Simulation summary

ωB97X-D3(BJ) gives the gas-phase protolysis Ti(CH3)Cl3 + CH3OH → Ti(CH3O)(CH3)Cl2 + HCl a R_Ti–Cl (reacting bond in reactant 1) of 2.17 angstrom, a first-reactant Mayer bond order for the Ti–Cl bond that undergoes reaction of 1.15, an atomic charge of Ti in the first reactant from Hirshfeld population analysis of 0.45 e, a d(H–O) of the reacting bond in the second reactant of 0.96 angstrom and a BO_Mayer(H–O) of the reacting bond in reactant 2 of 0.98.

ωB97X-D3(BJ) gives the insertion channel of the gas-phase SiHCl + TiCl₄ reaction leading to Ti(SiHCl₂)Cl₃ a R_Ti–Cl (reacting bond in reactant 1) of 2.16 angstrom, a first-reactant Mayer bond order for the Ti–Cl bond that undergoes reaction of 1.20 and an atomic charge of Ti in the first reactant from Hirshfeld population analysis of 0.42 e.